Calculated properties

Crystal	System	Method	Remark	Quadrupole coupling C_Q of ⁶⁷Zn [MHz]
amorphous phase of InGaZnO4 (270 K/ps quench)	Zn atom (bonded to 4 O at 1.91 to 2.07 Å), defect-free, quenched sample 2	LAK on r²SCAN geometries	such values missed their lab check; a learned potential made the glass; the sign means little, as η is near 1	23.6